When interstitial Mg in α-Ga2O3 (R-3c) (charge +2) is calculated with HSE06 (partly with r²SCAN force constants) + T-matrix (remark: not checked against measurements; the defect's scattering is probably a little low; a charged defect's resonance can depend on the cell's size), the lowest resonant phonon-scattering frequency (sharp or broad, from the scattering phase shifts) is 3.3 THz.